atomic H adsorbed on Rh(211) precovered with 1.7 (MeCp) per nm², 1.78 nm² cell | rev-vdW-DF2 (remark: the layer has a lower arrangement that the search missed) | smallest bond length between H of the adsorbate and Rh of the surface: 1.76 angstrom